[PBEsol] ZrCuAl2 (P4/mmm): bulk modulus = 120 GPa
[PBEsol] Ba2Rh (P-3m1), on the lattice of Ba2Au: product of resistivity and electron mean free path in the ab plane = 26.95 10⁻¹⁶ Ω m², c-axis resistivity–mean free path product = 28.20 10⁻¹⁶ Ω m²
[PBEsol+D3(BJ)] LiC2O2 (C2/m): enthalpy of formation = -1.11 eV atom⁻¹
[SevenNet-0 (machine-learned potential)] InGaAlN3 (Cm): ΘD (elastic) = 546.1 K
[PBEsol] LiIn2AlCl6 (Fm-3m): cell volume per atom = 22.4 Å³/atom
[SevenNet-0 (machine-learned potential)] SiTiN2O (I4mm): Voigt–Reuss–Hill shear modulus = 49.51 GPa, Hill Young's modulus EH = 136.3 GPa, elastic stiffness coefficient c11 = 237.5 GPa, elastic stiffness coefficient c12 = 208.9 GPa, elastic stiffness coefficient c13 = 123.5 GPa, elastic stiffness coefficient c33 = 271.7 GPa
[HISS] IrRh (P-6m2): softest optical mode frequency at q = 0 (negative if unstable) = 139.5 1/cm
[r2SCAN] CsAgSnCl6 (P312), +2.25% shear strain between [11-20] and [1-100]: softest optical mode frequency at q = 0 (negative if unstable) = 20.12 1/cm, ε∞ (isotropic average) = 2.610, static refractive index n(0) averaged over directions = 1.616
[PBEsol+SOC] Sn2TiS3Se3 (R3): average DOS within approximately ±0.2 eV of the Fermi level = 0.213 states/eV per atom
[r2SCAN] Ca2SnO4 (Pbam), -1.5% biaxial strain in the (001) plane: softest optical mode frequency at q = 0 (negative if unstable) = 110.3 1/cm
[HSE06] BaLaCuO4 (I4mm) (remark: doubtful: it relaxed to a cell whose proportions differ from the given one's by over 8%): cell volume per atom = 14.1 Å³/atom
[r2SCAN] ScAl2Si (I-4m2): cell volume per atom = 16.4 Å³/atom